First-principles data

Q: What does r2SCAN-L give for NbSnS2Se2 (C2/m) (sheared by +3% between the [010] and [001] axes)?
A: The density of electronic states g(E) within roughly 0.2 eV on either side of the Fermi level is 0.442 states/eV per atom.

Task: estimate the r²SCAN result for RuMo2SiN2 (P4mm).
Answer: density of electronic states g(E) within roughly 0.2 eV on either side of the Fermi level 0.766 states/eV per atom

Task: estimate the r²SCAN result for La2NiCuGe2 (P-6m2) (remark: doubtful: the average over energy may be far from the value at the Fermi level itself, and can even change the other way).
Answer: density of electronic states g(E) within roughly 0.2 eV on either side of the Fermi level 0.555 states/eV per atom

Q: What does PBEsol give for ordered FrCuBr1.5Cl1.5 (R-3m)?
A: The density of electronic states g(E) within roughly 0.2 eV on either side of the Fermi level is 0.339 states/eV per atom.

Q: What does HSE06 give for Hf2Ti2Al3 (P6/mmm) (under uniaxial strain of +3% in the [1-100] direction, other dimensions fixed)?
A: The density of electronic states g(E) within roughly 0.2 eV on either side of the Fermi level is 0.310 states/eV per atom.

Task: estimate the HSE06 result for Ir3Zn4 (R-3m).
Answer: density of electronic states g(E) within roughly 0.2 eV on either side of the Fermi level 0.437 states/eV per atom, Hill-averaged shear modulus GH 49.15 GPa, VRH Young's modulus 134.6 GPa, elastic stiffness constant C11 266.2 GPa, elastic stiffness constant C12 149.4 GPa and elastic stiffness constant C13 115.1 GPa

Q: What does r2SCAN+D3(BJ) give for W2VS3Se3 (Cm) (ε_biax = +3% in the (100) plane)?
A: The density of electronic states g(E) within roughly 0.2 eV on either side of the Fermi level is 0.362 states/eV per atom, the energy difference ΔE with respect to the unstrained lattice is 12.49 meV per atom and the half-trace of the in-plane stress tensor (compression negative) is 3.380 GPa.

Task: estimate the MS-PBEl result for LaAgO3 (Pm-3m) (lattice parameters set to LaCuO3 values).
Answer: density of electronic states g(E) within roughly 0.2 eV on either side of the Fermi level 0.143 states/eV per atom

Q: What does r²SCAN give for Sc5RhAu4 (P4/mmm)?
A: The density of electronic states g(E) within roughly 0.2 eV on either side of the Fermi level is 0.609 states/eV per atom.

Task: estimate the HSE06 result for Au7Zn2 (P-31m).
Answer: density of electronic states g(E) within roughly 0.2 eV on either side of the Fermi level 0.232 states/eV per atom

Task: estimate the PBEsol result for Ti2PdNiSi4 (Pm).
Answer: density of electronic states g(E) within roughly 0.2 eV on either side of the Fermi level 0.587 states/eV per atom

Q: What does LDA give for CuNi5Zn2 (I4/mmm) (lattice parameters set to CuNi5Al2 values)?
A: The density of electronic states g(E) within roughly 0.2 eV on either side of the Fermi level is 1.123 states/eV per atom and the maximum local spin moment is 0.000 μB.

Task: estimate the r²SCAN result for TaMn2Ga (P4/mmm) (ε_biax = +1.2% in the (001) plane) (remark: doubtful: it relaxed to a cell whose proportions differ from the given one's by over 8%).
Answer: density of electronic states g(E) within roughly 0.2 eV on either side of the Fermi level 0.706 states/eV per atom, average vF 2.794 10⁵ m/s, spin polarisation near the Fermi level 39.14 %, maximum local spin moment 2.623 μB, energy difference ΔE with respect to the unstrained lattice -0.633 meV per atom and half-trace of the in-plane stress tensor (compression negative) -1.677 GPa

Task: estimate the LDA result for BaCu2Sb2 (P4/nmm).
Answer: density of electronic states g(E) within roughly 0.2 eV on either side of the Fermi level 0.362 states/eV per atom

Q: What does MS0 give for Sn4HgSe5 (I4/m)?
A: The density of electronic states g(E) within roughly 0.2 eV on either side of the Fermi level is 0.294 states/eV per atom.

Task: estimate the HSE06 result for V2Re7 (P-3m1).
Answer: density of electronic states g(E) within roughly 0.2 eV on either side of the Fermi level 0.606 states/eV per atom

Q: What does PBEsol give for RbKSc2Sb2O (I4mm)?
A: The density of electronic states g(E) within roughly 0.2 eV on either side of the Fermi level is 0.053 states/eV per atom.

Q: What does vdW-DF-C09 give for CaCrF6 (Fm-3m)?
A: The density of electronic states g(E) within roughly 0.2 eV on either side of the Fermi level is 0.935 states/eV per atom, the spin polarisation near the Fermi level is 100 % and the maximum local spin moment is 1.795 μB.

Q: What does HSE12s give for ordered Hf0.5Ti2.5GaO (Amm2)?
A: The density of electronic states g(E) within roughly 0.2 eV on either side of the Fermi level is 0.452 states/eV per atom.

Task: estimate the LDA result for MnAs2Se2 (P-3m1).
Answer: density of electronic states g(E) within roughly 0.2 eV on either side of the Fermi level 0.493 states/eV per atom, maximum local spin moment 2.124 μB, magnetocrystalline anisotropy K per atom (K > 0 for an easy axis) -0.091 meV per atom, MCA energy density (+ easy axis, − easy plane) -0.703 MJ/m³ and atomic orbital magnetic moment (most magnetic element) 0.024 μB

Task: estimate the WC result for Mg2Pt2ZnIn (P-4m2) (at p = 8 GPa).
Answer: density of electronic states g(E) within roughly 0.2 eV on either side of the Fermi level 0.400 states/eV per atom

Task: estimate the PBEsol result for LaIr2In2 (I4/mmm).
Answer: density of electronic states g(E) within roughly 0.2 eV on either side of the Fermi level 0.544 states/eV per atom, elastic stiffness constant C11 126.8 GPa, elastic stiffness constant C12 108.5 GPa, elastic stiffness constant C13 100.3 GPa, elastic stiffness constant C33 170.6 GPa and elastic stiffness constant C44 -1.29 GPa

Q: What does AM05 give for Ag9Cu (P4/m) (ε_biax = +1.5% in the (100) plane)?
A: The density of electronic states g(E) within roughly 0.2 eV on either side of the Fermi level is 0.265 states/eV per atom.

Q: What does HSE06 give for ordered Ge1.5Si1.5C (Pm) (ε_biax = +0.5% in the (001) plane)?
A: The density of electronic states g(E) within roughly 0.2 eV on either side of the Fermi level is 0.069 states/eV per atom.

Q: What does PBEsol give for HfTa4W5 (P4/mmm) (+1.2% shear strain between [100] and [001])?
A: The density of electronic states g(E) within roughly 0.2 eV on either side of the Fermi level is 0.869 states/eV per atom, the energy difference ΔE with respect to the unstrained lattice is 0.736 meV per atom and the shear stress τ is 1.072 GPa.

Task: estimate the r²SCAN result for Cu2ZnGeSTe3 (Cm) (-2.4% biaxial strain in the (001) plane).
Answer: density of electronic states g(E) within roughly 0.2 eV on either side of the Fermi level 0.043 states/eV per atom, energy difference ΔE with respect to the unstrained lattice 7.096 meV per atom and half-trace of the in-plane stress tensor (compression negative) -1.942 GPa

Task: estimate the OFR2 result for PbSiC2 (R3m) (lattice parameters set to GeSiC2 values).
Answer: density of electronic states g(E) within roughly 0.2 eV on either side of the Fermi level 0.330 states/eV per atom

Q: What does PBEsol give for Ti4CuNi (P4/mmm)?
A: The density of electronic states g(E) within roughly 0.2 eV on either side of the Fermi level is 0.626 states/eV per atom, the Hill-averaged shear modulus GH is 61.47 GPa, the VRH Young's modulus is 161.5 GPa, the elastic stiffness constant C11 is 233.1 GPa, the elastic stiffness constant C12 is 82.46 GPa and the elastic stiffness constant C13 is 124.8 GPa.

Task: estimate the r²SCAN result for PdNi2 (C2/m) (lattice parameters set to CoNi2 values).
Answer: density of electronic states g(E) within roughly 0.2 eV on either side of the Fermi level 1.103 states/eV per atom, spin polarisation near the Fermi level -79.36 % and maximum local spin moment 0.768 μB

Task: estimate the rev-vdW-DF2 result for 1T-VTe2 (P-3m1) (ε_biax = -3% in the (0001) plane).
Answer: density of electronic states g(E) within roughly 0.2 eV on either side of the Fermi level 0.727 states/eV per atom, average vF 3.189 10⁵ m/s, spin polarisation near the Fermi level -7.02 %, maximum local spin moment 0.581 μB, MCA energy density (+ easy axis, − easy plane) -0.975 MJ/m³ and atomic orbital magnetic moment (most magnetic element) -0.005 μB

Q: What does vdW-DF3-opt2 give for YNbGe (I4/mmm)?
A: The density of electronic states g(E) within roughly 0.2 eV on either side of the Fermi level is 1.134 states/eV per atom.

Q: What does r²SCAN give for La3Cd2Sn2 (Immm)?
A: The density of electronic states g(E) within roughly 0.2 eV on either side of the Fermi level is 0.793 states/eV per atom.